Computed values

crystal & space group & case & functional & remark & result \\
\hline
m-HfO$_{2}$ & - & yttrium dopant on a hafnium site complexed with an aluminum dopant on a hafnium site, charge -1, spin 1/2, about C1 symmetry, nucleus: O with 1 Al at 1.88 Å, 1 Hf at 2.14 Å and 1 Y at 2.53 Å, with the most spin & DD-PBE0 on HSE06 geometries & this charge is never the stable one & a$_{iso}$(¹⁷O) -54.4 MHz; anisotropic ¹⁷O hyperfine coupling constant b (A∥ = a + 2b) -84.4 MHz; C$_{Q}$(¹⁷O) -9.01 MHz; net unpaired spin inside the atomic Voronoi polyhedron 0.535 electrons \\
monoclinic ZrO2 & P21/c & Ca on Zr's site next to Cl on O's site, charge 0, spin 1/2, on the O site with 3 Zr at a mean 2.09 Å, about C1 symmetry, nucleus: O with 2 Zr at 2.13 to 2.22 Å, 1 Ca at 2.31 Å, 1 Cl at 2.43 Å and 1 O at 2.44 Å, with the most spin & r²SCAN on HSE06 geometries & this charge is never the stable one; in a test radical the isotropic part was over 25% off the all-electron value & a$_{iso}$(¹⁷O) -86.0 MHz; anisotropic ¹⁷O hyperfine coupling constant b (A∥ = a + 2b) -109 MHz \\